Calculated properties

[PBEsol on rescaled r2SCAN geometries] TiSi2 (space group Cmcm), free-standing 4.28 nm thick (010) film, 31 atomic layers, both faces Si-terminated and cut 1.99 Å above the next Ti layer (remark: not checked against measurements): per-atom excess energy E_exc vs. bulk (0 K, extra atoms vs. diamond Si) = 0.070 eV atom⁻¹, E_excess/A_nominal at 0 K (surplus atoms vs. diamond Si) = 1.72 J/m²